MgSrS4 (I422, No. 97)
functional: HSE06+D3
calculated minimum direct energy gap: 2.61 eV
crystallographic density Dx: 3.33 g/cm^3
E_compound − E_competing phases: 182 meV atom⁻¹